Crystal  Symmetry  Case  Method  Remark  Shortest Cl nearest-neighbour distance [angstrom]  d$_{max}$ from Cl to its first coordination shell [angstrom]
Bi$_2$ClS$_3$ScSe  Cm, no. 8  -  DFT-HSE06  -  3.141  4.140
AuCl$_3$  P2$_1$/c, no. 14  -  r2SCAN+D3(BJ)  -  2.258  2.356
C4H5ClN2O4  P21/c  -  HSE06+D3  -  1.427  1.439
BiBrClO$_4$SbSr$_2$  Pm, no. 6  -  DFT-HSE06  -  3.015  3.091
ClCu$_4$I$_3$  P-43m, no. 215  biaxially strained by -1.5% in the (001) plane  DFT-r2SCAN  doubtful  2.386  2.386